Within DFT-r2SCAN, Cu (No. 166) is found to have a ρλ perpendicular to the c-axis of 6.712 10⁻¹⁶ Ω m², a bulk resistivity × MFP, c direction of 7.099 10⁻¹⁶ Ω m² and a ΔE vs. FCC of 3.83 meV atom⁻¹.
Within DFT-PBEsol, Pt2WTi3 (No. 123) is found to have a ρλ perpendicular to the c-axis of 8.065 10⁻¹⁶ Ω m², a bulk resistivity × MFP, c direction of 13.32 10⁻¹⁶ Ω m², a polycrystalline Poisson's ratio ν (Hill average) of 0.367, a polycrystalline longitudinal sound velocity of 4.729 km/s, an aggregate shear-wave velocity VS of 2.167 km/s and an elastic Debye temperature θD of 292.4 K.
GaCu2Sr (No. 166) was studied in DFT-r2SCAN, where its ρλ perpendicular to the c-axis equals 9.245 10⁻¹⁶ Ω m² and its bulk resistivity × MFP, c direction equals 49.25 10⁻¹⁶ Ω m².
Within DFT-PBEsol, SnIn2Au2Sb (No. 160) is found to have a ρλ perpendicular to the c-axis of 14.07 10⁻¹⁶ Ω m², a bulk resistivity × MFP, c direction of 15.28 10⁻¹⁶ Ω m², a polycrystalline Poisson's ratio ν (Hill average) of 0.430, a polycrystalline longitudinal sound velocity of 3.037 km/s, an aggregate shear-wave velocity VS of 1.067 km/s and an elastic Debye temperature θD of 124.7 K.
Within MS2, RuB (No. 187) is found to have a ρλ perpendicular to the c-axis of 8.158 10⁻¹⁶ Ω m² and a bulk resistivity × MFP, c direction of 25.37 10⁻¹⁶ Ω m².
AgAuPdSr (No. 119) (on the lattice of CaPdAuAg) was studied in DFT-r2SCAN, where its ρλ perpendicular to the c-axis equals 17.38 10⁻¹⁶ Ω m² and its bulk resistivity × MFP, c direction equals 16.95 10⁻¹⁶ Ω m².
AuIrLa (No. 187) was studied in DFT-PBEsol, where its ρλ perpendicular to the c-axis equals 12.12 10⁻¹⁶ Ω m² and its bulk resistivity × MFP, c direction equals 21.97 10⁻¹⁶ Ω m².
Within DFT-r2SCAN, AlPtCaBa (No. 160) is found to have a ρλ perpendicular to the c-axis of 14.07 10⁻¹⁶ Ω m² and a bulk resistivity × MFP, c direction of 27.14 10⁻¹⁶ Ω m².
ZrYN2 (No. 123) was studied in r2SCAN+D3(BJ), where its ρλ perpendicular to the c-axis equals 12.08 10⁻¹⁶ Ω m² and its bulk resistivity × MFP, c direction equals 12.52 10⁻¹⁶ Ω m².
Au2IrAg3 (No. 123) was studied in DFT-PBEsol, where its ρλ perpendicular to the c-axis equals 7.684 10⁻¹⁶ Ω m², its bulk resistivity × MFP, c direction equals 22.89 10⁻¹⁶ Ω m², its polycrystalline Poisson's ratio ν (Hill average) equals 0.388, its polycrystalline longitudinal sound velocity equals 3.799 km/s, its aggregate shear-wave velocity VS equals 1.625 km/s and its elastic Debye temperature θD equals 216.0 K.
face-centered cubic Au (-3% uniaxial strain along [001]) was studied in r2SCAN+SOC, where its ρλ perpendicular to the c-axis equals 8.401 10⁻¹⁶ Ω m² and its bulk resistivity × MFP, c direction equals 8.673 10⁻¹⁶ Ω m².
Within DFT-r2SCAN, Cu3Sn (I4/mmm) is found to have a ρλ perpendicular to the c-axis of 9.280 10⁻¹⁶ Ω m².